{"formula": "monoclinic zirconia", "case": "complex of strontium replacing zirconium and fluorine replacing oxygen, charge 0, spin 1/2, on the O site with 3 Zr at a mean 2.09 Å, about C1 symmetry, nucleus: Zr with 7 O at 2.04 to 2.31 Å, 3.94 Å from the atom with the most spin", "xc": "PBEsol on HSE06 geometries", "remark": "this charge is never the stable one; the isotropic part is numerically unsure by about 3 MHz; the isotropic part lacks core polarization", "isotropic ⁹¹Zr HFCC [MHz]": -5.61}